| Compound | System | Method | Mean distance to the nearest neighbour [Å] | Height between the outermost atoms [Å] | Distance from a replaced site to the nearest atom of the rest of the film [Å] |
|---|---|---|---|---|---|
| ZrTiPd2 | (110)-cut slab, roughly 13 angstroms thick, using the ordered phase's crystallographic axes, outermost palladium atoms replaced by zinc | DFT (PBEsol) | 2.703 | 10.87 | 2.668 |